compound	space group	functional	result
BaCaBi$_{4}$O$_{8}$	R3m, no. 160	r2SCAN	electrons per atom (filled shells, Ba 5p) 5.8; band centre from the valence band top (filled shells, Ba 5p) -12.00 eV; electrons per atom (filled shells, Bi 6s) 1.8; band centre from the valence band top (filled shells, Bi 6s) -8.92 eV; electrons per atom (filled shells, Bi 6p) 1.4; band centre from the valence band top (filled shells, Bi 6p) -4.16 eV
La$_{2}$Zn$_{12}$Al$_{5}$	R-3m, no. 166	r2SCAN	electrons per atom (filled shells, La 5d) 3.1; band centre from the Fermi level (filled shells, La 5d) -2.52 eV; electrons per atom (filled shells, La 4f) 0.2; band centre from the Fermi level (filled shells, La 4f) -1.38 eV; electrons per atom (filled shells, Zn 3d) 9.9; band centre from the Fermi level (filled shells, Zn 3d) -8.00 eV
Nb3V3B4	Amm2	r2SCAN	electrons per atom (filled shells, Nb 4d) 4.2; band centre from the Fermi level (filled shells, Nb 4d) -2.71 eV; electrons per atom (filled shells, V 3d) 3.8; band centre from the Fermi level (filled shells, V 3d) -1.70 eV; electrons per atom (filled shells, B 2p) 2.6; band centre from the Fermi level (filled shells, B 2p) -3.38 eV
Sb$_{2}$TeS$_{2}$	R-3m, no. 166	r2SCAN+rVV10	electrons per atom (filled shells, Sb 5s) 1.9; band centre from the valence band top (filled shells, Sb 5s) -8.45 eV; electrons per atom (filled shells, Sb 5p) 2.5; electrons per atom (filled shells, Te 5s) 1.8; band centre from the valence band top (filled shells, Te 5s) -10.90 eV; electrons per atom (filled shells, Te 5p) 4.4
C$_{2}$H$_{8}$N$_{4}$O$_{4}$Se	P-1, no. 2	r2SCAN+rVV10	electrons per atom (filled shells, C 2p) 1.8; band centre from the valence band top (filled shells, C 2p) -6.49 eV; electrons per atom (filled shells, H 1s) 0.5; band centre from the valence band top (filled shells, H 1s) -7.64 eV; electrons per atom (filled shells, O 2p) 4.9; band centre from the valence band top (filled shells, O 2p) -2.70 eV
Mn2Ir5SiB2	P4/mbm	r2SCAN	electrons per atom (filled shells, Mn 3d) 5.5; band centre from the Fermi level (filled shells, Mn 3d) -3.23 eV; electrons per atom (filled shells, Ir 5d) 8.0; band centre from the Fermi level (filled shells, Ir 5d) -4.01 eV; electrons per atom (filled shells, Si 3p) 2.8; band centre from the Fermi level (filled shells, Si 3p) -5.80 eV
Hf$_{2}$Pd$_{2}$AlSb	I-42d, no. 122	r2SCAN	electrons per atom (filled shells, Sb 5s) 1.5; band centre from the valence band top (filled shells, Sb 5s) -10.15 eV; electrons per atom (filled shells, Sb 5p) 3.7; band centre from the valence band top (filled shells, Sb 5p) -3.53 eV
LaPt	Pnma, no. 62	r2SCAN	electrons per atom (filled shells, La 5d) 2.1; band centre from the Fermi level (filled shells, La 5d) -2.70 eV; electrons per atom (filled shells, La 4f) 0.2; band centre from the Fermi level (filled shells, La 4f) -2.59 eV; electrons per atom (filled shells, Pt 5d) 8.9; band centre from the Fermi level (filled shells, Pt 5d) -3.35 eV
ZnNiOS	P6$_{3}$mc, no. 186	r2SCAN	electrons per atom (filled shells, Zn 3d) 9.9; band centre from the valence band top (filled shells, Zn 3d) -6.49 eV; electrons per atom (filled shells, Ni 3d) 8.3; band centre from the valence band top (filled shells, Ni 3d) -2.13 eV; electrons per atom (filled shells, O 2p) 5.2; band centre from the valence band top (filled shells, O 2p) -3.29 eV
Rb$_{2}$Mg$_{2}$InBr$_{7}$	I4/mmm, no. 139	r2SCAN+rVV10	electrons per atom (filled shells, Rb 4p) 6.0; band centre from the valence band top (filled shells, Rb 4p) -9.43 eV; electrons per atom (filled shells, In 5s) 2.0; band centre from the valence band top (filled shells, In 5s) -1.75 eV; electrons per atom (filled shells, In 5p) 0.7; electrons per atom (filled shells, Br 4p) 5.7
RuIrB$_{2}$	P-6m2, no. 187	r2SCAN	electrons per atom (filled shells, Ru 4d) 7.2; band centre from the Fermi level (filled shells, Ru 4d) -3.80 eV; electrons per atom (filled shells, Ir 5d) 7.7; band centre from the Fermi level (filled shells, Ir 5d) -4.73 eV; electrons per atom (filled shells, B 2p) 2.3; band centre from the Fermi level (filled shells, B 2p) -5.08 eV
Fr$_{2}$CuI$_{4}$	P2$_{1}$/m, no. 11	r2SCAN+rVV10	electrons per atom (filled shells, Cu 3d) 9.7; band centre from the valence band top (filled shells, Cu 3d) -1.81 eV; electrons per atom (filled shells, I 5p) 5.5; band centre from the valence band top (filled shells, I 5p) -1.58 eV
RbNa$_{2}$NbO$_{4}$	I-42m, no. 121	r2SCAN	electrons per atom (filled shells, Rb 4p) 6.0; band centre from the valence band top (filled shells, Rb 4p) -8.46 eV; electrons per atom (filled shells, Nb 4d) 2.7; band centre from the valence band top (filled shells, Nb 4d) -2.15 eV; electrons per atom (filled shells, O 2p) 5.0; band centre from the valence band top (filled shells, O 2p) -0.99 eV
layered perovskite Na$_{2}$La$_{2}$Ti$_{3}$O$_{10}$	-	r2SCAN	electrons per atom (filled shells, La 5d) 1.1; band centre from the valence band top (filled shells, La 5d) -2.66 eV; electrons per atom (filled shells, La 4f) 0.2; band centre from the valence band top (filled shells, La 4f) -1.61 eV; electrons per atom (filled shells, Ti 3d) 2.0; band centre from the valence band top (filled shells, Ti 3d) -2.93 eV
Co3GaAl2	P4/mmm	r2SCAN	electrons per atom (filled shells, Co 3d) 8.0; band centre from the Fermi level (filled shells, Co 3d) -2.10 eV; electrons per atom (filled shells, Ga 4s) 1.0; band centre from the Fermi level (filled shells, Ga 4s) -7.98 eV; electrons per atom (filled shells, Ga 4p) 2.4; band centre from the Fermi level (filled shells, Ga 4p) -4.75 eV
Tm$_{5}$(BO$_{3}$)$_{2}$F$_{9}$	C2/c, no. 15	r2SCAN	electrons per atom (filled shells, F 2p) 5.6; band centre from the valence band top (filled shells, F 2p) -3.08 eV
PbFeZr(PO4)3	R3c	r2SCAN+U	electrons per atom (filled shells, Zr 4d) 1.7; band centre from the valence band top (filled shells, Zr 4d) -4.14 eV; electrons per atom (filled shells, P 3p) 1.0; band centre from the valence band top (filled shells, P 3p) -5.09 eV; electrons per atom (filled shells, O 2p) 5.0; band centre from the valence band top (filled shells, O 2p) -2.85 eV
MgPd8Sn2	Immm	r2SCAN	electrons per atom (filled shells, Pd 4d) 9.4; band centre from the Fermi level (filled shells, Pd 4d) -2.74 eV; electrons per atom (filled shells, Sn 5s) 1.3; band centre from the Fermi level (filled shells, Sn 5s) -8.08 eV; electrons per atom (filled shells, Sn 5p) 2.5; band centre from the Fermi level (filled shells, Sn 5p) -3.88 eV
SrAgTeI	R-3m, no. 166	r2SCAN+rVV10	electrons per atom (filled shells, I 5p) 5.7; band centre from the valence band top (filled shells, I 5p) -2.36 eV
La$_{3}$TiSb$_{5}$	P6$_{3}$/mcm, no. 193	r2SCAN+rVV10	electrons per atom (filled shells, La 5d) 2.2; electrons per atom (filled shells, La 4f) 0.2; band centre from the Fermi level (filled shells, La 4f) -1.48 eV; electrons per atom (filled shells, Ti 3d) 2.9; band centre from the Fermi level (filled shells, Ti 3d) -1.93 eV; electrons per atom (filled shells, Sb 5s) 1.6
FePt3Ga	C2/c	r2SCAN	electrons per atom (filled shells, Ga 4p) 2.4; band centre from the Fermi level (filled shells, Ga 4p) -4.76 eV
BaPdBr5	C2/c	r2SCAN+rVV10	electrons per atom (filled shells, Ba 5p) 6.0; band centre from the Fermi level (filled shells, Ba 5p) -12.58 eV; electrons per atom (filled shells, Pd 4d) 8.7; band centre from the Fermi level (filled shells, Pd 4d) -3.25 eV; electrons per atom (filled shells, Br 4p) 5.4; band centre from the Fermi level (filled shells, Br 4p) -2.46 eV
CaCe2Te4	I-42d	r2SCAN+rVV10	electrons per atom (filled shells, Ce 5d) 1.9; electrons per atom (filled shells, Ce 4f) 1.2; band centre from the valence band top (filled shells, Ce 4f) -0.13 eV; electrons per atom (filled shells, Te 5s) 1.7; band centre from the valence band top (filled shells, Te 5s) -10.73 eV; electrons per atom (filled shells, Te 5p) 4.7
C10H10Cl2N2O4	P21/c	r2SCAN+rVV10	electrons per atom (filled shells, N 2p) 3.7; band centre from the valence band top (filled shells, N 2p) -6.13 eV; electrons per atom (filled shells, Cl 3p) 5.1; band centre from the valence band top (filled shells, Cl 3p) -3.90 eV
Sr$_{3}$La$_{3}$YTe$_{8}$	R-3m, no. 166	r2SCAN+rVV10	electrons per atom (filled shells, La 5d) 2.0; electrons per atom (filled shells, La 4f) 0.2; band centre from the Fermi level (filled shells, La 4f) -2.80 eV; electrons per atom (filled shells, Y 4d) 1.9; electrons per atom (filled shells, Te 5s) 1.7; band centre from the Fermi level (filled shells, Te 5s) -11.90 eV
Am$_{5}$Ta$_{2}$O$_{12}$	C2/m, no. 12	r2SCAN	electrons per atom (filled shells, Am 6d) 1.1; band centre from the Fermi level (filled shells, Am 6d) -4.94 eV; electrons per atom (filled shells, Am 5f) 6.3; band centre from the Fermi level (filled shells, Am 5f) -0.87 eV; electrons per atom (filled shells, Ta 5d) 2.4; band centre from the Fermi level (filled shells, Ta 5d) -6.92 eV
MoCrMnGa	F-43m, no. 216	r2SCAN	electrons per atom (filled shells, Ga 4s) 1.1; band centre from the Fermi level (filled shells, Ga 4s) -7.68 eV; electrons per atom (filled shells, Ga 4p) 2.7; band centre from the Fermi level (filled shells, Ga 4p) -3.43 eV
Sc$_{6}$IrPd$_{5}$	Cmmm, no. 65	r2SCAN	electrons per atom (filled shells, Sc 3d) 1.8; band centre from the Fermi level (filled shells, Sc 3d) -2.60 eV; electrons per atom (filled shells, Ir 5d) 8.1; band centre from the Fermi level (filled shells, Ir 5d) -3.04 eV; electrons per atom (filled shells, Pd 4d) 9.3; band centre from the Fermi level (filled shells, Pd 4d) -3.72 eV
Pd$_{9}$CuGa$_{2}$	P4/mmm, no. 123	r2SCAN	electrons per atom (filled shells, Pd 4d) 9.3; band centre from the Fermi level (filled shells, Pd 4d) -2.74 eV; electrons per atom (filled shells, Cu 3d) 9.7; band centre from the Fermi level (filled shells, Cu 3d) -2.27 eV; electrons per atom (filled shells, Ga 4s) 1.2; band centre from the Fermi level (filled shells, Ga 4s) -6.77 eV
YAg$_{2}$SnS$_{4}$	I-4m2, no. 119	r2SCAN	electrons per atom (filled shells, Ag 4d) 9.8; band centre from the Fermi level (filled shells, Ag 4d) -3.66 eV; electrons per atom (filled shells, Y 4d) 1.7; electrons per atom (filled shells, Sn 5s) 1.6; band centre from the Fermi level (filled shells, Sn 5s) -6.38 eV; electrons per atom (filled shells, Sn 5p) 1.8
Na2Ce2TiSiO6(CO3)2	P-1	r2SCAN+U	electrons per atom (filled shells, Ce 5d) 1.1; band centre from the valence band top (filled shells, Ce 5d) -5.26 eV; electrons per atom (filled shells, Ce 4f) 1.2; band centre from the valence band top (filled shells, Ce 4f) -0.27 eV; electrons per atom (filled shells, Ti 3d) 1.9; band centre from the valence band top (filled shells, Ti 3d) -5.26 eV
Co$_{3}$NiPt$_{4}$	I4/mmm, no. 139	r2SCAN	electrons per atom (filled shells, Co 3d) 7.6; band centre from the Fermi level (filled shells, Co 3d) -2.69 eV; electrons per atom (filled shells, Ni 3d) 8.7; band centre from the Fermi level (filled shells, Ni 3d) -2.06 eV; electrons per atom (filled shells, Pt 5d) 9.0; band centre from the Fermi level (filled shells, Pt 5d) -3.78 eV